{"compound": "MnS2", "space_group": "Pa-3", "system": "FM spin arrangement", "method": "HSE06", "largest on-site spin moment [μB]": 1.125, "expt.": "MnS2 (pyrite, Pa-3): ordered moment = 5 μB (for Mn)"}
{"compound": "InBN2", "space_group": "Pmmn", "method": "rev-vdW-DF2", "conduction-band effective mass [m_0]": 0.23}
{"compound": "RuCu", "space_group": "R-3m", "method": "r2SCAN", "electronic DOS in a window of about ±0.2 eV centered on the Fermi energy [states/eV per atom]": 1.069, "average Fermi velocity [10⁵ m/s]": 4.155}
{"compound": "cubic CdF2", "system": "at 4.5 GPa", "method": "r2SCAN", "cell parameter a [Å]": 5.339, "density [g/cc]": 6.564, "mean NN distance [Å]": 2.312, "d_min(Cd–first shell) [Å]": 2.312, "first-shell Cd bond distance (max.) [Å]": 2.312, "dilatation ΔV/V [%]": -3.541, "expt.": "CdF2 (CaF2 type, Fm-3m) at ambient pressure: a = 5.41 Å; CdF2 (fluorite, Fm-3m) at ambient pressure: density = 6.386 g/cm³ (295 K, X-ray)"}